According to rev-vdW-DF2, La4H8Br3Cl (Pm) has a calculated band gap E_g of 2.3 eV.